Calculated properties

MACE-MPA-0 (machine-learned potential) run on Bi1 O6 Sr2 Ta1 (No. 38) finished: frequency of the lowest Γ-point optical mode (negative values denote imaginary frequencies) = 53.85 cm^-1
LDA run on Ge2 Mg1 N4 Sn1 (No. 8) (remark: doubtful: it includes the strain energy of another functional's geometry) finished: heat of formation = -0.36 eV atom⁻¹
GGA-PBE run on C1 Na4 O6 Si1 (No. 5) (remark: doubtful) finished: directional harmonic mean hole mass ⟨1/mh*⟩⁻¹ = 5.830 m₀
PET-OMAD-S (machine-learned potential) run on Ir1 Pt1 Si2 (No. 31), -0.5% uniaxial strain along [100] finished: strain energy = 0.144 meV/atom, uniaxial stress (tension positive) = -0.638 GPa
GGA-PBEsol run on Bi2 Se1 (No. 141) (remark: doubtful) finished: mean density of states in a window of roughly ±0.2 eV centred on EF = 0.430 states/eV per atom
GGA-PBE run on Sr4PdO6 (R-3c) finished: heat of formation = -2.22 eV atom⁻¹
PW91 run on ordered PdGe0.5Si0.5 (No. 11) finished: mean density of states in a window of roughly ±0.2 eV centred on EF = 0.281 states/eV per atom
GGA-PBEsol run on Nb1 O4 Ru1 (No. 65), +0.8% biaxial strain in the (100) plane finished: theoretical band gap = 0.00 eV
r²SCAN run on Pt4 Si4 Ti1 Zr3 (No. 6), +2% biaxial strain in the (001) plane finished: strain energy = 13.23 meV/atom, average in-plane stress (σxx + σyy)/2 (tensile > 0) = 6.480 GPa
r²SCAN run on KNaAl2Te4 (I422), +3% uniaxial strain along [001], other dimensions held finished: theoretical band gap = 1.94 eV
GGA-PBEsol run on cubic perovskite CaHfO3 (Pm-3m), at 9 GPa finished: cell length a = 4.001 angstrom, ρ = 6.912 g/cc, mean nearest-neighbor separation = 2.166 angstrom, shortest O–neighbor distance in the first coordination shell = 2.000 angstrom, maximum first-shell bond length around oxygen = 2.000 angstrom, volume change = -4.465 %
MACE-MPA-0 (machine-learned potential) run on Nb1 Ru4 Ti1 (No. 216) finished: B0 = 230 GPa